Simulation summary

crystal; space group; case; theory; remark; result
orthorhombic CrU2N3; Immm; S at the N position (next to 2 Cr), x_S = 16.7%; HSE06; doubtful; "net spin moment of the cell 2.024 μB; largest spin moment on one atom 2.762 μB"
monoclinic ZnCd3S3Te; Cm; Mn at the Zn position, site fraction 1/4; PBEsol; -; "net spin moment of the cell 5 μB; largest spin moment on one atom 4.147 μB"
HfPt2S3Se3; P3m1; Sb substituting for Se (site 2 of 3), 1 in 12; HSE06+D3(BJ); doubtful; "net spin moment of the cell 0.000 μB; largest spin moment on one atom 0.000 μB"
monoclinic Zn2Mg2STe3; Pm; neutral Mg vacancy (next to 4 Te), simulation box of 32 atoms; r²SCAN+D3(BJ)-ATM; doubtful: the moment doesn't fit the electron count, so bands are partly filled on this k-mesh; "net spin moment of the cell 1.776 μB; largest spin moment on one atom 0.228 μB"
monoclinic CdMg2Se3; Cc; P at the Se position (site 2 of 3), site fraction 1/18; PBEsol; -; "net spin moment of the cell 1 μB; largest spin moment on one atom 0.327 μB"
monoclinic Al4GaIn3As8; Pm; neutral Al vacancy (site 1 of 4), simulation box of 32 atoms; PBEsol+D3(BJ); doubtful; net spin moment of the cell 1.017 μB
Ti4AlN3; P63/mmc; Cr substituting for Al, 25% Cr; optPBE-vdW; doubtful: the moment doesn't fit the electron count, so bands are partly filled on this k-mesh; "net spin moment of the cell 2.847 μB; largest spin moment on one atom 2.512 μB"
monoclinic Fe2Cs4O5; C2/c; neutral Cs vacancy (6-fold site), simulation box of 44 atoms; MS-PBEl; not the ground state; "net spin moment of the cell 37 μB; largest spin moment on one atom 3.901 μB"